First-principles data

formula; symmetry; case; theory; distance from the Ti atom to its nearest neighbour, Ga (charge +2) [Å]; distance from the Ti atom to its nearest neighbour, Ga (charge +1) [Å]
zinc-blende GaAs; F-43m; interstitial Ti; DD-RSH-CAM; 2.66; 2.61